Simulation summary

Within HSE06, Sc2SbS in R-3m is found to have a theoretical band gap E<sub>g</sub> of 0.00 eV.